According to r2SCAN on HSE06 geometries, Cr_Sn in tetragonal rutile tin(IV) oxide (charge +2, spin 1, about C2v symmetry, nucleus: Sn with 6 O at 2.05 to 2.13 Å, 3.16 Å from the atom with the most spin, mean of 2 alike) (remark: the isotropic part lacks core polarization) has an isotropic ¹¹⁹Sn hyperfine coupling constant A_iso of -291 MHz and an anisotropic part (A∥ − a)/2 of the ¹¹⁹Sn hyperfine interaction of -6.29 MHz.